[GGA-PBEsol] rhombohedral Li2NbBiO6 (No. 146), under biaxial strain of -1.5% in the (0001) plane: out-of-plane strain ε⊥ for the (0001) orientation = 0.611 %